First-principles data

Formula, Space group, Case, Functional, Average nearest-neighbor outward relaxation at the defect site [Å], Maximum atomic displacement in the host lattice [Å]
B2 TlSm, -, "neutral Tl monovacancy, 32-atom cell", GGA-PBEsol, -0.034, 0.034
Ga2Co3Mn, P-3m1, "neutral Co monovacancy (next to 5 Ga and 3 Mn), 36-atom cell", r²SCAN, -0.043, 0.091
Cr9Ta4, R-3m, "neutral Ta monovacancy (16-fold site), 52-atom cell", r²SCAN, -0.036, 0.077
Zn4Cd3S4Se3, R3m, "neutral Cd monovacancy (site 3 of 3), 42-atom cell", r²SCAN, -0.173, 0.183
Mo3WC4, Pmn21, "neutral Mo monovacancy (site 3 of 3), 32-atom cell", r²SCAN, 0.090, 0.104
MnGa2SbO8, Cmmm, "neutral Ga vacancy, 24-atom cell", r²SCAN, 0.100, 0.222
MoPt12In3, P4/mmm, "neutral In vacancy (site 2 of 2), 32-atom cell", r²SCAN, -0.062, 0.140
Al3InP2Sb2, Cmm2, "neutral Al-on-In antisite, 32-atom cell", HSE, -0.132, 0.134